Relaxed structures from a DFT study of a free-standing (101) film of 8 cation layers cut from polar orthorhombic (Pca21) Hf0.5Zr0.5O2; polar axis c, Hf and Zr in alternate planes, 1×2 cell, with 3 × (F⁻ added on the positive face and O replaced by F on the negative face) per 74 Å² cell

They can include metastable forms, forms that only their symmetry keeps from distorting, and reference structures, such as a clean host or a free molecule. Many lattices were held, and may come from another functional. Learned potentials proposed many of the starting structures, and made any amorphous part.

A film (6 F, 16 Hf, 61 O and 16 Zr atoms), relaxed in r2SCAN+rVV10:
99
Lattice="5.0387 0 0 0 14.6084 0 0 0 30.7" pbc="T T F"
F 1.201 4.168 6.995
F 0.476 9.207 8.213
O 1.801 13.003 8.486
F 4.613 0.913 8.76
Zr 1.351 4.052 8.91
O 2.187 2.114 8.981
O 2.436 5.872 9.044
Zr 1.345 11.165 9.119
O 2.695 9.496 9.155
Hf 1.377 0.222 9.3
Hf 1.509 7.706 9.336
O 4.507 3.861 9.533
O 4.524 11.429 9.748
O 0.086 6.516 9.928
Zr 3.668 2.278 10.621
O 2.868 0.167 10.734
O 0.542 13.754 10.758
O 2.236 3.907 10.861
Hf 3.635 5.603 10.878
O 0.567 8.944 10.95
Zr 3.735 9.683 10.89
O 2.197 11.335 10.945
O 2.733 7.587 10.951
O 0.518 1.691 11.142
Hf 3.819 12.938 11.208
O 4.536 4.219 12.133
O 4.542 11.378 12.288
Zr 1.313 0.339 12.514
O 2.818 1.965 12.6
O 2.221 5.654 12.648
Zr 1.345 7.654 12.616
O 4.565 6.826 12.729
O 2.77 9.39 12.733
Hf 1.323 3.671 12.762
O 2.321 12.941 12.797
Hf 1.384 11.052 12.948
O 4.524 14.123 12.962
O 0.464 2.046 13.763
O 0.446 9.349 13.754
Zr 3.718 5.663 14.236
O 2.251 0.12 14.518
O 2.751 3.674 14.482
O 2.317 7.438 14.487
Zr 3.693 13.018 14.462
Hf 3.679 1.765 14.563
O 0.474 4.783 14.563
O 2.757 10.994 14.647
Hf 3.706 9.078 14.66
O 0.483 12.078 14.668
O 4.664 7.407 15.473
O 4.596 0.122 15.583
Zr 1.366 3.788 16.145
O 2.784 5.538 16.25
O 4.619 2.802 16.322
Zr 1.365 11.101 16.26
O 2.295 1.796 16.36
Hf 1.377 7.156 16.413
O 2.303 9.073 16.429
O 4.632 10.081 16.412
O 2.751 12.848 16.376
Hf 1.356 14.521 16.434
O 0.421 5.489 17.253
O 0.418 12.784 17.302
Zr 3.701 1.931 17.953
Zr 3.702 9.184 18.026
O 2.308 3.672 18.077
O 0.455 0.862 18.195
Hf 3.694 5.276 18.167
O 2.773 7.179 18.231
O 0.408 8.116 18.219
O 2.331 10.966 18.189
Hf 3.726 12.616 18.243
O 2.823 14.53 18.236
O 4.647 3.56 18.977
O 4.671 10.862 19.137
Zr 1.438 0.098 19.829
Zr 1.365 7.313 19.839
O 2.701 1.886 19.923
O 2.649 9.093 19.918
O 2.219 5.316 19.972
O 4.704 6.139 20.035
O 2.255 12.678 20.021
O 4.749 13.463 19.99
Hf 1.259 3.401 20.118
Hf 1.39 10.734 20.106
O 0.397 1.531 20.869
O 0.389 8.936 20.981
Zr 3.538 5.321 21.511
Zr 3.633 12.814 21.493
O 4.943 3.901 21.676
O 2.884 0.014 21.787
Hf 3.76 2.033 21.841
O 2.74 7.226 21.817
Hf 3.658 9.04 21.848
O 2.82 10.885 21.782
F 0.353 11.693 21.827
O 2.462 3.613 21.889
F 4.114 1.707 23.694
F 4.138 9 23.705
